First-principles data

We ran HSE on F on O's site in amorphous InGaZnO4 of low density (5.53 g/cm³) (at an O site originally bonded to Ga at 1.81 Å, Ga at 1.90 Å, In at 2.14 Å) (remark: a learned potential made the glass; not checked against measurements; one site in one model) and found that its Fermi level, counted upwards from the conduction band minimum, at which the ion takes two electrons and parts into a neutral O vacancy and a distant ion (charge +1) is 0.30 eV.

When the F-for-O substitution in amorphous In-Ga oxide with 1 In to every 5 Ga (at an O site originally bonded to Ga at 1.91 Å, Ga at 2.06 Å, Ga at 2.07 Å, In at 2.33 Å) is calculated with r²SCAN (remark: a learned potential made the glass; not checked against measurements; one site in one model), the Fermi level, counted upwards from the conduction band minimum, at which the ion takes two electrons and parts into a neutral O vacancy and a distant ion (charge +1) is 0.76 eV.

When the Cl-for-O substitution in amorphous In-Ga oxide with 1 In to every 2 Ga (at an O site originally bonded to Ga at 1.79 Å, Ga at 1.83 Å) is calculated with HISS (remark: a learned potential made the glass; not checked against measurements; one site in one model), the Fermi level, counted upwards from the conduction band minimum, at which the ion takes two electrons and parts into a neutral O vacancy and a distant ion (charge +1) is -0.45 eV.

We ran HSE06 (relaxed in HSE06) on F on O's site in amorphous Ga-Zn oxide (Ga:Zn = 5:1) (at an O site originally bonded to Ga at 1.90 Å, Ga at 1.92 Å, Zn at 2.01 Å, Zn at 2.12 Å) (remark: a learned potential made the glass; not checked against measurements; one site in one model; includes a lasting rearrangement of the glass) and found that its Fermi level, counted upwards from the conduction band minimum, at which the ion takes two electrons and parts into a neutral O vacancy and a distant ion (charge +1) is 0.34 eV.

When F on O's site in amorphous In-Ga-Zn oxide (In:Ga:Zn = 5:1:6) (at an O site originally bonded to Zn at 1.94 Å, Zn at 1.97 Å, Zn at 2.03 Å, In at 2.10 Å) is calculated with DD-PBE0 (remark: a learned potential made the glass; not checked against measurements; one site in one model), the Fermi level, counted upwards from the conduction band minimum, at which the ion takes two electrons and parts into a neutral O vacancy and a distant ion (charge +1) is 0.74 eV.

When F on O's site in amorphous In-Ga-Zn oxide (In:Ga:Zn = 3:1:2) (at an O site originally bonded to In at 2.08 Å, In at 2.16 Å, In at 2.20 Å, In at 2.28 Å) is calculated with DD-PBE0 (remark: a learned potential made the glass; not checked against measurements; one site in one model), the Fermi level, counted upwards from the conduction band minimum, at which the ion takes two electrons and parts into a neutral O vacancy and a distant ion (charge +1) is 0.13 eV.

We ran HSE on the F_O defect in a-In-Ga-Zn-O with a cation ratio of In:Ga:Zn = 5:1:3 (at an O site originally bonded to Ga at 1.92 Å, Zn at 2.14 Å, In at 2.26 Å, In at 2.28 Å) (remark: a learned potential made the glass; not checked against measurements; one site in one model) and found that its Fermi level, counted upwards from the conduction band minimum, at which the ion takes two electrons and parts into a neutral O vacancy and a distant ion (charge +1) is 0.93 eV.

We ran HSE on the Cl-for-O substitution in amorphous Ga-Zn oxide with 2 Ga to every 1 Zn (mean over 3 sites with 2 Ga + 1 Zn around the replaced O) (remark: a learned potential made the glass; not checked against measurements) and found that its Fermi level, counted upwards from the conduction band minimum, at which the ion takes two electrons and parts into a neutral O vacancy and a distant ion (charge +1) is 0.04 eV.

We ran HSE06 (relaxed in HSE06) on Cl on O's site in amorphous In-Ga-Zn oxide (In:Ga:Zn = 1:1:2) (at an O site originally bonded to In at 2.04 Å, Zn at 2.07 Å, Zn at 2.10 Å, In at 2.17 Å) (remark: a learned potential made the glass; not checked against measurements; one site in one model; includes a lasting rearrangement of the glass) and found that its Fermi level, counted upwards from the conduction band minimum, at which the ion takes two electrons and parts into a neutral O vacancy and a distant ion (charge +1) is 0.58 eV.

When the Cl-for-O substitution in amorphous Ga-Zn oxide with 1 Ga to every 1 Zn (at an O site originally bonded to Ga at 1.84 Å, Ga at 1.86 Å, Zn at 1.94 Å) is calculated with r²SCAN (remark: a learned potential made the glass; not checked against measurements; one site in one model; includes a lasting rearrangement of the glass), the Fermi level, counted upwards from the conduction band minimum, at which the ion takes two electrons and parts into a neutral O vacancy and a distant ion (charge +1) is 0.36 eV.

We ran HSE on the F_O defect in a-In-Ga-Zn-O with a cation ratio of In:Ga:Zn = 1:3:2 (at an O site originally bonded to Ga at 1.89 Å, Zn at 1.99 Å, Zn at 1.99 Å, Zn at 2.00 Å) (remark: a learned potential made the glass; not checked against measurements; one site in one model) and found that its Fermi level, counted upwards from the conduction band minimum, at which the ion takes two electrons and parts into a neutral O vacancy and a distant ion (charge +1) is 0.62 eV.

We ran HISS on the F_O defect in a-In-Ga-Zn-O with a cation ratio of In:Ga:Zn = 3:1:1 (at an O site originally bonded to Zn at 1.96 Å, Zn at 2.06 Å, In at 2.08 Å, Zn at 2.14 Å) (remark: a learned potential made the glass; not checked against measurements; one site in one model) and found that its Fermi level, counted upwards from the conduction band minimum, at which the ion takes two electrons and parts into a neutral O vacancy and a distant ion (charge +1) is 0.71 eV.

When the Cl-for-O substitution in amorphous In-Zn oxide with 1 In to every 2 Zn (at an O site originally bonded to Zn at 1.92 Å, Zn at 1.99 Å, Zn at 2.08 Å, In at 2.10 Å) is calculated with DD-PBE0 (remark: a learned potential made the glass; not checked against measurements; one site in one model), the Fermi level, counted upwards from the conduction band minimum, at which the ion takes two electrons and parts into a neutral O vacancy and a distant ion (charge +1) is 0.28 eV.

When the F_O defect in a-In-Ga-Zn-O with a cation ratio of In:Ga:Zn = 3:2:1 (at an O site originally bonded to Zn at 2.01 Å, In at 2.04 Å, In at 2.10 Å) is calculated with DD-PBE0 (remark: a learned potential made the glass; not checked against measurements; one site in one model), the Fermi level, counted upwards from the conduction band minimum, at which the ion takes two electrons and parts into a neutral O vacancy and a distant ion (charge +1) is 0.24 eV.

We ran HSE on the F-for-O substitution in amorphous In-Zn oxide with 5 In to every 1 Zn (at an O site originally bonded to In at 2.08 Å, In at 2.13 Å, In at 2.17 Å, In at 2.27 Å) (remark: a learned potential made the glass; not checked against measurements; one site in one model; includes a lasting rearrangement of the glass) and found that its Fermi level, counted upwards from the conduction band minimum, at which the ion takes two electrons and parts into a neutral O vacancy and a distant ion (charge +1) is 0.97 eV.

When F on O's site in amorphous In-Ga oxide (In:Ga = 1:1) (at an O site originally bonded to In at 2.05 Å, In at 2.06 Å, In at 2.09 Å) is calculated with DD-PBE0 (remark: a learned potential made the glass; not checked against measurements; one site in one model), the Fermi level, counted upwards from the conduction band minimum, at which the ion takes two electrons and parts into a neutral O vacancy and a distant ion (charge +1) is -0.02 eV.